Calculated properties

crystal & symmetry & case & method & remark & electron affinity [eV] \\
\hline
Rb2CuAuCl6 & No. 139 & (100)-oriented surface, film 10.5 angstroms in thickness & r2SCAN & - & 5.53 \\
lutetium orthoniobate (LuNbO4) & No. 12 & (001)-oriented surface, film 13.5 angstroms in thickness & PBEsol & - & 4.29 \\
MgCdSSe & No. 8 & (010)-oriented surface, film 10.4 angstroms in thickness & vdW-DF-cx & - & 3.98 \\
Zn2OS & No. 122 & (110)-oriented surface, film 8.7 angstroms in thickness & PBEsol & - & 4.31 \\
ordered GaTe0.375Se0.625 & - & As atom occupying a Se lattice site (site 1 of 5) in a sheet, 10% As doping & r2SCAN & doubtful & 5.36 \\
Pb2SnS3 & No. 44 & (010)-oriented surface, film 8.8 angstroms in thickness & HSE06 & - & 3.13 \\
YFBr2 & - & neutral F vacancy in a sheet, 36-atom cell & r2SCAN+rVV10 & - & 3.51 \\
PbSbO2I & No. 11 & (010)-oriented surface, film 10.6 angstroms in thickness & r2SCAN & - & 2.95 \\
Ag2GeSTe2 & Cmc21 & (010) surface, 3.6 Å film & PBEsol & - & 3.91 \\
ScSb3Se4Te2 & No. 6 & atomically thin sheet, 2L & HSE06+D3 & doubtful & 3.62 \\
ordered HgSe0.5Te0.5 & No. 31 & (110)-oriented surface, film 12.0 angstroms in thickness & HSE12s & - & 4.11 \\
FrLuSe2 & R-3m & (11-20) surface, 4.1 Å film & mBEEF & - & 2.14 \\
HgZn2S2Se & No. 160 & (11-20)-oriented surface, film 9.8 angstroms in thickness & r2SCAN+D3(BJ) & - & 4.10 \\
K2TlCl3 & No. 71 & (001)-oriented surface, film 20.0 angstroms in thickness & HISS & - & 0.98 \\
CrBr2 & P42/mnm & (001) surface, 7.5 Å film & HSE06 & - & 4.56 \\
Mo2SSeTe2 & No. 8 & atomically thin sheet, 2L & HSE06+D3 & doubtful & 3.91 \\
LaHCl2 & No. 160 & atomically thin sheet, 3L & HISS+SOC & doubtful & 2.54 \\
CaFeGe2O6 & No. 15 & (001)-oriented surface, film 7.8 angstroms in thickness & r2SCAN & - & 3.06 \\
CrGe2F6 & No. 2 & atomically thin sheet, 1 ML & r2SCAN+rVV10 & - & 2.38 \\
Hg3S2Se & No. 156 & (11-20)-oriented surface, film 4.2 angstroms in thickness & WC & - & 3.79 \\
HRhS2 & No. 31 & atomically thin sheet, 3L & LDA & - & 5.09 \\
FrLi2As & Pmmn & (010) surface, 17.6 Å film & PBEsol & - & 2.16 \\
TlCdInBr6 & P312 & (11-20) surface, 14.0 Å film & LDA & - & 4.49 \\
BaTiV2O8 & C2/m & (110) surface, 14.1 Å film & r2SCAN & doubtful: the cell isn't fully relaxed & 3.87 \\
W3S4Te2 & No. 8 & atomically thin sheet, 2L & HLE16 & doubtful & 4.37 \\
ordered MoS0.5Te1.5 & No. 12 & atomically thin sheet, 4L & r2SCAN & - & 3.81 \\
ditin trioxide (Sn2O3) & - & Sb atom occupying a Sn lattice site (6-fold site) in a sheet, substitution level 1/12 & r2SCAN+D3(BJ)-ATM & doubtful & 3.88 \\
HfZrSe3Te & No. 12 & atomically thin sheet, 1 ML & rVV10 & - & 5.19 \\
Sr4PbS5 & No. 139 & (100)-oriented surface, film 6.3 angstroms in thickness & r2SCAN & - & 3.50 \\
LuBiO4 & No. 13 & (001)-oriented surface, film 8.1 angstroms in thickness & vdW-DF2 & - & 6.58 \\
HgZn3S3Te & No. 156 & (11-20)-oriented surface, film 10.0 angstroms in thickness & r2SCAN & - & 4.07 \\
CdHg2S2Se & No. 36 & (010)-oriented surface, film 3.6 angstroms in thickness & PBEsol+D3(BJ) & - & 3.80 \\